Crystal  Case  Method  Remark  Result
O_i near the a-ZrO2/a-Al2O3 interface  0.9 Å deep in the a-Al2O3 layer measured from interface 1, with bonds to 2 Al and 1 Zr when charged +2, and to 3 Al when charged -2  HISS  one site in one model; the defect moves or rebonds away from this site; not converged with the cell's size; its depth differs with its charge; the same calculation in HSE06 missed its lab check  E(0/-2) − E_V, with E_V of amorphous ZrO2 2.73 eV
V_O with 2 added H near the a-ZrO2/a-SiO2 interface  within non-crystalline ZrO2, 1.2 Å from interface no. 1  HSE06 hybrid DFT  one site in one model; a metastable level; the passivant doesn't stay bonded at the defect; the defect moves or rebonds away from this site; a nearby site is lower; a lower state of another sort isn't counted; this method missed its lab check  E(+4/+3) − E_V, with E_V of amorphous ZrO2 4.09 eV